First-principles data

According to r²SCAN, an O atom (bonded to 3 In and 1 Ga at 1.87 to 2.33 Å) in amorphous InGaZnO_x (In/Ga/Zn molar ratio 4/1/1) (quenched structure 6, no defects) (remark: such values missed their lab check; a learned potential made the glass) has an oxygen-17 quadrupolar coupling C_Q of 2.67 MHz and an asymmetry η_Q of the quadrupole coupling tensor of 0.11.

At the LAK on r²SCAN geometries level, an O atom (bonded to 2 In and 1 Zn; to 2 In, 1 Ga and 1 Zn without the defect; 3.75 Å from the defect) at interstitial H (charge +1; as a hydroxyl; nearest metals Ga at 2.3 Å, In at 2.8 Å, Ga at 3.0 Å, Zn at 3.1 Å and Ga at 3.2 Å) in amorphous InGaZnO_x (In/Ga/Zn molar ratio 1/4/1) (remark: such values missed their lab check; a learned potential made the glass; includes a lasting rearrangement of the glass; the sign means little, as η is near 1) shows an oxygen-17 quadrupolar coupling C_Q of -2.14 MHz.